We ran DFT-HSE06 on an O vacancy with added N near the interface of amorphous Al2O3 on amorphous InGaZn4O7 (1.9 Å into the amorphous Al2O3 from interface 1) (remark: one site in one model; includes a wider rearrangement of the stack; this method missed its lab check) and found that its E(+4/0) − E_V, with E_V of amorphous InGaZn4O7 is 1.86 eV.

When a near-interface O vacancy with 2 N substituted for 2 O beside it, for amorphous HfO2 on amorphous InGaZn4O7 (0.6 angstroms inside the InGaZn4O7 (amorphous) from interface 1) is calculated with DFT-HSE06 (remark: one site in one model; one charge is only metastable; includes a wider rearrangement of the stack; this method missed its lab check), the E(0/-1) − E_V, with E_V of amorphous InGaZn4O7 is 4.59 eV and the E(0/-2) − E_V, with E_V of amorphous InGaZn4O7 is 3.75 eV.